DFT results

HSE06 on r²SCAN geometries run on heavily indium-doped germanium (Fd-3m, 3.12% of sites substituted, 1.4×10²¹ cm⁻³), periodic array of neutral dopants, at the undoped r2SCAN lattice, no spin-orbit coupling, conduction band edge taken at L (remark: not checked against measurements) finished: dopant scattering potential for holes (rms matrix element times cell volume, between states 0.78 Å⁻¹ apart and 0.40 eV from the band edge) = 120 eV Å³
r²SCAN+rVV10 run on HfCl4 adsorbed on bare TiN(100), coverage 0.86 per nm², intact finished: deformation energy of the surface = 0.76 eV, deformation energy of the adsorbate = 2.70 eV, interaction energy of the deformed adsorbate and surface = -7.14 eV, nonlocal dispersion term of the adsorption energy = -0.72 eV, zero-point energy change on adsorption = 0.03 eV, highest harmonic wavenumber of the adsorbate = 322 cm-1
LAK ΔSCF on r²SCAN geometries run on amorphous InGaZnO4, O atom (neighbours Zn at 2.00 Å (which has 4 O), In at 2.15 Å (6 O), In at 2.16 Å (6 O), In at 2.20 Å (6 O)), defect-free, quenched sample 2 (remark: not checked against measurements; a learned potential made the glass) finished: core-level O 1s binding-energy shift (relative to its element's mean in the defect-free film) = -0.30 eV
transition-state theory on optB88-vdW//r²SCAN+rVV10 run on a-SiO2 (4.1 OH/nm²), (cyclopentadienyl)tris(dimethylamido)hafnium adsorbed on a full inhibitor layer of butyltrihydroxysilane (bound by Si(nBu)(OH)3 + H* → SiC4H11O2* + H2O; 2.8 per nm²), 1.45 nm² cell (remark: not checked against measurements; one patch of a glass that a learned potential made; the slab has a lower form; with estimated vibrations) finished: Arrhenius activation energy of molecular desorption (250 °C) = 1.21 eV, log10 of the rate constant of molecular desorption in s⁻¹ (150 °C) = 4.6, log10 of the rate constant of molecular desorption in s⁻¹ (250 °C) = 7.4, log10 of the rate constant of molecular desorption in s⁻¹ (350 °C) = 9.3
transition-state theory on rev-vdW-DF2//r²SCAN+rVV10 run on Cu(111) (clean surface), reaction [C6H5S]* + Hf(NMe2)4 → NMe2* + [C6H5S]Hf(NMe2)3 (Hf(NMe2)4 = tetrakis(dimethylamido)hafnium) at a full inhibitor layer of benzenethiol (bound by PhSH → C6H5S* + ½ H2; 5.4 per nm²), 1.48 nm² cell, gas at 10 Pa (remark: not checked against measurements; a lower path may exist; an inhibitor lifts off the surface, over an unknown barrier; from a constrained structure, not a true saddle; the final products' energy is unknown; with estimated vibrations) finished: log10 of the net rate per site in s⁻¹, ignoring competing reactions (150 °C) = -127.8, log10 of the net rate per site in s⁻¹, ignoring competing reactions (250 °C) = -104.4, log10 of the net rate per site in s⁻¹, ignoring competing reactions (350 °C) = -88.5
LC-ωPBE run on Si dangling bond with threefold C back-bonding near the nitrided SiO2/4H-SiC interfaces on the polar c-plane faces, 0.7 Å into the 4H-SiC from interface 1, the Si face, (0001), of 4H-SiC against nitrided SiO2, total charge 0, reaction: Si• + H2 → Si-H + H (remark: one path at one site in one model; the same calculation in HSE06 missed its lab check) finished: forward barrier = 0.57 eV
DLPNO-CCSD(T)/CBS//B3LYP-D4 plus ωB97M-V/SMD solvation run on neutral Al–O bond hydrolysis in Al(OH)2(H2O)–OAl(OH)2(H2O) (Al2O3 cluster model) in water, 3 further explicit waters, in pure water, hydrolysis (remark: this method missed its lab check; the metal has fewer neighbors than in many solids, so may react far more easily than its film; the metal may hold too few waters; ωB97M-V's barriers on metals are below measured ones; forms with a further bridge, which can be much lower, were left out) finished: Gibbs energy barrier at 25 °C (largest rise from the reactants or any minimum reached first) = 38.4 kJ/mol, log10 of the Eyring rate per bond in s⁻¹ (25 °C, in pure water) = 6.1
r2SCAN meta-GGA run on a-In–Ga–Zn–O with cation ratio In:Ga:Zn = 3:2:1, O atom (bonded to 2 In, 1 Ga and 1 Zn; 2.61 Å from the defect) at an O vacancy holding one H (charge -1; as H on metal; the missing O was bonded to 3 In and 1 Ga; nearest metals Ga at 2.0 Å, In at 2.3 Å, In at 2.3 Å, In at 2.8 Å and Zn at 3.5 Å) (remark: not checked against measurements; a learned potential made the glass; it may ionize in a larger cell; metals trap two of the electrons, and in HSE06 such forms are almost never as stable as charge +1; includes a lasting rearrangement of the glass; without the cell's charged background, about 0.2 eV higher per unit of positive charge; with the core hole its sign may differ) finished: initial-state O 1s binding-energy shift (relative to its element's mean in the defect-free film) = 0.28 eV, initial-state O 1s binding-energy shift (relative to the same atom without the defect) = 0.09 eV
ωB97M-V/SMD//B3LYP-D4 run on acid hydrolysis of the Si–C bond in Si(OH)3-CH2SiH3 (a cluster model of SiC or SiCO) by H3O⁺ in aqueous solution, 3 further explicit waters, etchant at 1 mol/L, dissociative path (remark: this method missed its lab check; probably too high, as the hydronium must stay beside the bond) finished: Gibbs energy of the product complex relative to the separated reactants (25 °C) = -37.4 kJ/mol
transition-state theory on RPBE//r²SCAN+rVV10 run on otherwise H-covered Si(001)-2×1 with unrebonded SB steps, reaction AsH3(g) → AsH2* + H* (dissociative adsorption) at two neighbouring atoms of a step's edge (bare Si and bare Si), 4.73 nm² cell (remark: r2SCAN+rVV10 missed its lab check on barriers; a spin crossing wasn't calculated) finished: log10 of the rate of crossing the barrier in s⁻¹ (from the gas at 1 Torr, per free site, 800 °C) = 1.8, log10 of the rate of crossing the barrier in s⁻¹ (from the gas at 1 Torr, per free site, 1000 °C) = 1.9
scalar-relativistic r²SCAN run on Sc–Os pair (neutral atoms, isolated), lowest electronic state found, spin-unrestricted finished: net number of unpaired spins (0.7 Å apart) = 1, net number of unpaired spins (0.8 Å apart) = 1, net number of unpaired spins (0.9 Å apart) = 1, net number of unpaired spins (1 Å apart) = 1, net number of unpaired spins (1.1 Å apart) = 1, net number of unpaired spins (1.2 Å apart) = 1
LAK on r²SCAN geometries run on a-In-Ga-O (cation ratio In:Ga = 1:2), O atom (bonded to 1 In and 2 Ga; 3.63 Å from the defect) at interstitial H (charge +1; as a hydroxyl; nearest metals Ga at 2.4 Å, In at 2.5 Å, Ga at 2.6 Å, In at 2.7 Å and Ga at 2.8 Å) (remark: such values missed their lab check; a learned potential made the glass) finished: quadrupole coupling C_Q of ¹⁷O = 5.01 MHz
ωB97M-V/SMD//B3LYP-D4 run on the aqueous cleavage of the Si-Si bond of Si(OH)3-SiH3 (a cluster model of silicon) by F⁻, 4 further explicit waters, etchant at 1 mol/L, associative path (remark: this method missed its lab check) finished: Gibbs energy of the product complex relative to the separated reactants (25 °C) = -94.7 kJ/mol
r²SCAN molecular dynamics run on adsorbate-free W(100), one impact of a neutral 8 eV He atom, incident along the normal, on a line that passes 1.86 Å from W at the top and 1.99 Å from W at the top, slab at 0 K, depths below the host's highest atom, negative above it (remark: one trajectory, not a mean) finished: gain in potential energy (at 0.7 fs) = 0.07 eV, gain in potential energy (at 4 fs) = 0.22 eV, gain in potential energy (at 7.4 fs) = 0.60 eV, gain in potential energy (at 10.9 fs) = 1.38 eV, gain in potential energy (at 14.7 fs) = 2.94 eV, gain in potential energy (at 19.3 fs) = 5.20 eV
ωB97M-V/SMD//B3LYP-D4 run on aqueous cleavage of the Ge-Ge bond of Ge(GeH3)(OH)2-GeH3 (a cluster model of germanium) by HF with acetic acid, 3 further explicit waters, etchant at 1 mol/L, its parts already together, associative path (remark: this method missed its lab check; ωB97M-V's barriers for Ge and SiGe are far above those from measured etch rates) finished: gas-phase electronic part of the Gibbs energy barrier at 25 °C = 102.7 kJ/mol, continuum solvation part of the Gibbs energy barrier at 25 °C = -28.9 kJ/mol, zero-point part of the Gibbs energy barrier at 25 °C = -0.2 kJ/mol, thermal enthalpy part of the Gibbs energy barrier at 25 °C = 2.1 kJ/mol, entropic (-TΔS) part of the Gibbs energy barrier at 25 °C = 51.2 kJ/mol
LC-ωPBE-D3(BJ)/SMD//B3LYP-D4 with no outer waters run on aqueous half-reaction [MoO(OH)(H2O)4]²⁺ + H⁺ + e⁻ ⇌ [MoO(H2O)5]²⁺ (remark: the same calculation in ωB97M-V/SMD missed its lab check; the method's mean absolute error on like measurements is 0.44 V) finished: standard reduction potential vs SHE = 0.32 V
LAK run on Pd5AlI2 in I4/mmm, r2SCAN structure (remark: without dispersion, so weakly bound layers or chains may lie too far apart) finished: mean Fermi velocity = 4.27 ×10⁵ m/s
HSE06 ΔSCF on r²SCAN+rVV10 geometries run on NH2- and NH-covered beta-phase Si3N4(0001) (6.0 and 6.0 per nm², respectively), C atom (in C5H5Mg; bonded to H, 2 C and Mg; one of 2 alike) of the adsorbed product of the step N-H* + MgCp2 → N-Mg(C5H5)* + CpH, coverage 0.67 per nm² (remark: not checked against measurements; the product may have lower forms) finished: core-level C 1s binding-energy shift (relative to C bonded to H, 2 C and Mg in gaseous MgCp2) = -2.24 eV
r²SCAN+rVV10//rev-vdW-DF2 run on SiCl2SiCl3 adsorbed on Ni/Si-terminated NiSi(111) (remark: the same calculation in rev-vdW-DF2 missed its lab check) finished: formation energy (against HCl(g), SiH4(g) and H2(g)) = -5.53 eV
ωB97M-V/SMD//B3LYP-D4 run on second activated complex formed as HF splits the scandium–oxygen bond of Sc(OH)2(H2O)-OSc(OH)2(H2O) (a cluster mimicking Sc2O3) in aqueous solution, 3 further explicit waters, etchant at 1 mol/L, a path on which the metal first binds the new group; at this point: 2 H transfers finished: Sc-O Wiberg bond order (bond to the leaving group) = 0.22, intrinsic atomic orbital charge on the central Sc = 1.38 e, intrinsic atomic orbital charge on the leaving O = -0.76 e
binary-encounter-Bethe (BEB) theory on Hartree-Fock orbitals with an ωB97M-V threshold run on gaseous Nb(NtBu)F2, name: (tert-butylimido)difluoroniobium (remark: not checked against measurements; Hartree-Fock's electronic state may differ from DFT's) finished: peak total electron-impact ionization cross section = 17.7 Å², electron energy at the peak of the ionization cross section = 86 eV
dielectric-dependent r²SCAN hybrid on r²SCAN geometries run on cubic GaAs (gallium monoarsenide) in No. 216, Cu_Ga substitutional defect at a 30° Shockley partial with As core, Burgers vector 1/6⟨112⟩, line along ⟨110⟩, glide plane (111), core structure: glide set, with its core atoms paired along the line, one defect per 16.0 Å of line (remark: the same calculation in r2SCAN missed its lab check in Si; includes the potential of a charged line, which depends on the cell) finished: binding energy to the dislocation (positive if they attract, charge -2) = 0.67 eV
r²SCAN+rVV10 run on amorphous SiC:H dielectric whose H atomic fraction is 42% (represented by Si40C44H60), reaction Si-Si + H2O → Si-OH + H-Si of one molecule with one Si-Si bond, at one 2.4 Å bond picked as typical, with the attacked Si bonded to 1 H, 1 C and 2 Si, and the leaving Si to 3 C and 1 Si at angles of 89°, 111° and 119° to the bond, at the transition state (remark: the glass is a bond-switching model) finished: imaginary wavenumber with the rest of the glass held still = 427 cm-1, distance from the attacked Si to the leaving Si = 3.15 Å, distance from the attacked Si to the molecule's O = 1.77 Å, distance from the molecule's O to the transferred H = 1.06 Å, distance from the leaving Si to the transferred H = 2.39 Å
PBE0-D3(BJ)//ωB97X-D3(BJ) run on homogeneous gas reaction MoO2Br2 + BCl3 → MoO(BCl2O)Br2Cl (addition route) (remark: not checked against measurements) finished: activation enthalpy at 298 K (from separated reactants, singlet path) = 3.7 kJ/mol
transition-state theory on r²SCAN on r²SCAN+rVV10 geometries run on AlN in the amorphous state, one He atom (remark: not checked against measurements; a learned potential made the glass; uncertain by an order of magnitude or more; a real film may be far more permeable; in some cells counted from a lower form of the glass) finished: log10 of the permeability in mol/(m s Pa) (dilute gas, 25 °C, median over 5 cells) = -56.5, log10 of the permeability in mol/(m s Pa) (dilute gas, 200 °C, median over 5 cells) = -40.6, log10 of the permeability in mol/(m s Pa) (dilute gas, 400 °C, median over 5 cells) = -32.6
rev-vdW-DF2 run on the reaction CH3CCCCH3* → CH3CC* + CH3C* on Al-terminated RuAl(100) (remark: this method missed its lab check; the saddle has no imaginary mode on a rigid slab) finished: activation barrier from the adsorbed reactant = 1.32 eV
r²SCAN+rVV10 run on Al2SiO5 in the amorphous state, reaction Al-O + HF → Al-F + H-O of one molecule with one Al-O bond, at one 1.75 Å bond picked as typical, with the attacked Al bonded to 4 O, and the leaving O to 3 Al at angles of 93° and 146° to the bond (remark: barely checked against measurements; a learned potential made the glass; other bonds change too; probably about 0.2 eV too low, to judge by coupled cluster on molecules; the search is unsure in glasses with a metal; a higher saddle may lie on the way) finished: transition-state energy (relative to the free gas and the empty glass) = 0.70 eV, activation barrier (from the molecule's lowest state beside the bond) = 1.37 eV
r2SCAN meta-GGA run on Zr in P63/mmc, I1 stacking fault on (0001), under 3% compressive strain along the plane's normal, counting the work against that constant stress (remark: not checked against measurements) finished: fault energy = 191 mJ/m²
B2GP-PLYP-D3(BJ)//ωB97X-D3(BJ) run on electron-impact cracking of FSO3H gas to OSFO2⁺ + H + 2e⁻, parent molecule: fluorosulfonic acid (remark: not checked against measurements) finished: thermochemical threshold energy at 0 K = 17.32 eV
harmonic transition-state theory on rev-vdW-DF2 run on Ir(CH3C(CH2)CH3)F5(ad) → IrF5(ad) + CH3C(CH2)CH3(ad) on IrAl(110) (Al/Ir termination) (remark: this method missed its lab check on barriers; the path may rise further; only an estimate, as no saddle converged) finished: log10 of the forward rate constant in s⁻¹ (200 °C) = 10.1, log10 of the forward rate constant in s⁻¹ (300 °C) = 10.5, log10 of the forward rate constant in s⁻¹ (400 °C) = 10.7, log10 of the backward rate constant in s⁻¹ (300 °C, per site at unit coverages) = 3.2
ωB97M-V//ωB97X-D3(BJ) run on WHF⁺ + H dissociation pathway of isolated WH2F⁺ (remark: not checked against measurements) finished: dissociation energy at 0 K = 2.83 eV
r²SCAN+rVV10 run on WCl5 on hydroxylated h-La2O3(0001) (10.0 OH/nm²), coverage 0.83 per nm², intact (remark: not checked against measurements; one of several forms of this termination; the surface is metastable, as it has a lower form; a bond of the surface opens) finished: adsorption energy (negative if bound) = -4.64 eV